First-principles data

r2SCAN meta-GGA run on WS2, sheet finished: ionisation energy = 5.92 eV
HSEsol run on germanium disulfide (GeS2), 2D sheet finished: ionisation energy = 6.35 eV